Simulation summary

HSE06-D3(BJ)//r2SCAN+rVV10 predicts that the reaction Al* + 3 F* + NH3(g) → Al vacancy + AlF2(NH2)(g) + HF(g) at a top Al atom (originally bonded to 5 F) on 5-fold site of α-AlF3(01-12) (1.92 nm² supercell) (remark: r2SCAN+rVV10 missed its lab check on which materials etch) has an overall reaction energy per atom removed of 6.03 eV.
HSE06-D3(BJ)//r2SCAN+rVV10 gives the reaction Zn* + 2 F* + 2 HNMe2(g) → Zn vacancy + Zn(NMe2)2(g) + 2 HF(g) at a top Zn atom (originally bonded to 5 F) on (110)-oriented ZnF2 surface (1.65 nm² supercell) (remark: r2SCAN+rVV10 missed its lab check on which materials etch) an overall reaction energy per atom removed of 4.77 eV.
rev-vdW-DF2//r2SCAN+rVV10 predicts that the reaction Y* + 3 F* + 3 SiCl4(g) → Y vacancy + YCl3(g) + 3 SiFCl3(g) at a top Y atom (originally bonded to 8 F) on (010)-oriented YF3 surface (1.66 nm² supercell) (remark: r2SCAN+rVV10 missed its lab check on which materials etch) has an overall reaction energy per atom removed of 4.46 eV.
r2SCAN+rVV10 gives the reaction La* + 3 F* + 3 CH3OH(g) → La vacancy + La(OCH3)3(g) + 3 HF(g) at a top La atom (originally bonded to 9 F) on (0001)-oriented LaF3 surface (1.33 nm² supercell) (remark: this method missed its lab check on which materials etch) an overall reaction energy per atom removed of 8.29 eV.
HSE06-D3(BJ)//r2SCAN+rVV10 predicts that the reaction Zr* + 4 F* + 2 Hacac(g) → Zr vacancy + ZrF2(acac)2(g) + 2 HF(g) at a top Zr atom (originally bonded to 6 F) on amorphous ZrF4 (1.39 nm² supercell) (remark: r2SCAN+rVV10 missed its lab check on which materials etch; one site of one small amorphous model) has an overall reaction energy per atom removed of 2.31 eV.
RPBE//r2SCAN+rVV10 gives the etch reaction SnO2(s) + 4 CH3COOH(g) → Sn(CH3COO)4(g) + 2 H2O(g) of SnO2 in its bulk form [P42/mnm] (remark: only r2SCAN+rVV10 has a lab check's verdict) an overall reaction energy per atom removed of -0.13 eV.
HSE06-D3(BJ)//r2SCAN+rVV10 gives the reaction Al* + 3 F* + 2 HCl(g) → Al vacancy + AlFCl2(g) + 2 HF(g) at a top Al atom (originally bonded to 3 F and 3 O) on fluorinated α-Al2O3(0001), with 10.2 F per nm² (in a rebuilt form of the surface, 1.37 nm² cell) (remark: r2SCAN+rVV10 missed its lab check on which materials etch; the starting site has a lower form; the surface has many rebuilt forms, and lower ones may exist) an overall reaction energy per atom removed of 4.85 eV.
HSE06-D3(BJ)//r2SCAN+rVV10 predicts that the reaction Ga* + 3 F* + 2 CH3OH(g) → Ga vacancy + GaF(OCH3)2(g) + 2 HF(g) at a top Ga atom (originally bonded to 5 F) on GaF3(01-12) at its fivefold site (2.01 nm² cell) (remark: r2SCAN+rVV10 missed its lab check on which materials etch) has an overall reaction energy per atom removed of 4.69 eV.
rev-vdW-DF2//r2SCAN+rVV10 gives the reaction Zr* + 4 F* + 2 Zn(C2H5)2(g) → ZrF2(C2H5)2(g) + 2 ZnF(C2H5)(g) at the added Zr atom (originally bonded to 6 F) on β-ZrF4(100) with one extra ZrF4 unit (1.54 nm² supercell) (remark: r2SCAN+rVV10 missed its lab check on which materials etch) an overall reaction energy per atom removed of 3.70 eV.
rev-vdW-DF2//r2SCAN+rVV10 predicts that the reaction Ni* + 2 Cl* + NH3(g) → NiCl2(NH3)(g) at the added Ni atom (originally bonded to 4 Cl) on (10-14) NiCl2 with one additional NiCl2 unit (1.44 nm² supercell) (remark: not checked against measurements) has an overall reaction energy per atom removed of 0.00 eV.
r2SCAN+rVV10 gives the reaction Sc* + 3 F* + 2 HNMe2(g) → Sc vacancy + ScF(NMe2)2(g) + 2 HF(g) at a top Sc atom (originally bonded to 5 F) on fivefold site on the (100) surface of ScF3 (1.62 nm² supercell) (remark: this method missed its lab check on which materials etch; the vacancy's form may be peculiar to r2SCAN+rVV10) an overall reaction energy per atom removed of 8.02 eV.
RPBE//r2SCAN+rVV10 gives the reaction Zn* + 2 HCOOH(g) → Zn vacancy holding 2 H + Zn(HCOO)2(g) at a top Zn atom (originally bonded to 3 O) on clean (10-10)-oriented slab of wurtzite ZnO (1.34 nm² supercell) (remark: r2SCAN+rVV10 missed its lab check on which materials etch) an overall reaction energy per atom removed of -0.56 eV.